Computed values

## Rb2Li2RhO4 in C2/m, on the lattice of K2Li2RhO4
PBEsol results
nearest-neighbor distance averaged over all atoms: 2.058 angstrom
⟨dNN⟩ (Rb site, 8-fold coordination): 2.807 angstrom

## trigonal Pd2SmLiP2 in P-3m1, at the lattice parameters of LiSmCu2P2
PBEsol results
nearest-neighbor distance averaged over all atoms: 2.465 angstrom
⟨dNN⟩ (Pd site, 7-fold coordination): 2.447 angstrom